bare C54-TiSi2(001), Cl atom (in Cl3Mo; bonded to Mo) of reacted MoCl5 (split into Cl3Mo (on Si and Ti) and 2 × Cl (on Ti)), coverage 0.64 per nm²; r2SCAN+rVV10 (remark: the thin slab distorts; the surface is metastable, as it has a lower form; may be in another magnetic state; other products may be lower); bond length d(Cl-Mo) 2.35 Å; vertical position with respect to the top non-H surface atom prior to adsorption 3.8 Å
amorphous HfO2 surface with F at an areal density of 6.7 atoms/nm², Cl atom (bonded to Mo; one of 2 alike) of intact adsorbed MoO2Cl2, adsorbate coverage of 0.84 per nm²; r2SCAN+rVV10 (remark: one small patch, and a learned potential made the glass; the surface is metastable, as it has a lower form; at best metastable, as a reacted form is lower); bond length d(Cl-Mo) 2.26 Å; vertical position with respect to the top non-H surface atom prior to adsorption 0.6 Å